Simulation summary

formula & symmetry & method & result \\
\hline
VRh2Cu & P4/mmm & DFT-r2SCAN & volume 13.0 Å³/atom \\
Ti$_2$Pd$_4$In$_3$ & #12 & DFT-r2SCAN & 11 component of the elastic stiffness tensor in Voigt notation 142 GPa; 12 component of the elastic stiffness tensor in Voigt notation 130 GPa; 13 component of the elastic stiffness tensor in Voigt notation 79.4 GPa; 22 component of the elastic stiffness tensor in Voigt notation 197 GPa; 23 component of the elastic stiffness tensor in Voigt notation 104 GPa; 33 component of the elastic stiffness tensor in Voigt notation 184 GPa \\
Sc$_3$TaIr$_4$ & #139 & DFT-r2SCAN & reflectivity for light of wavelength 450 nm 39 %; reflectivity for light of wavelength 550 nm 42 %; reflectivity for light of wavelength 633 nm 51 %; reflectivity for light of wavelength 650 nm 53 % \\
Na$_4$SrSi$_2$Te$_6$ & #5 & r²SCAN+rVV10 & CBM effective mass 0.53 m0 \\